Computed values

Al2Ge4O11 (P-1); a fit to the RPA's screening (on r2SCAN's bands); inverse screening length 1.45 Å⁻¹
MgMnTe2 (P-4m2); r2SCAN+rVV10; atomic volume 32 Å³ per atom